interstitial H near the HfO2/Ge(001) interface, 2.3 Å into the Ge from interface 2, the lower (001) face of Ge against HfO2, bonded to 2 Ge at charge +1, bonded to 1 Ge at charge -1 | DFT-HSE06 (remark: one site in one model; a metastable level; this method missed its lab check) | vertical level above valence band of Ge (charge +1 to 0) 0.59 eV | relaxation energy after the vertical transition (charge +1 to 0) 0.17 eV | vertical level above valence band of Ge (charge 0 to +1) 0.25 eV | relaxation energy after the vertical transition (charge 0 to +1) 0.18 eV | mass-weighted displacement ΔQ between the charge states (+1/0) 3.4 amu^½ Å